{"compound": "Na2LiS3", "space_group": "Cm", "method": "r2SCAN+D3(BJ)-ATM", "remark": "doubtful: it includes the strain energy of another functional's geometry", "formation energy [eV per atom]": -1.05}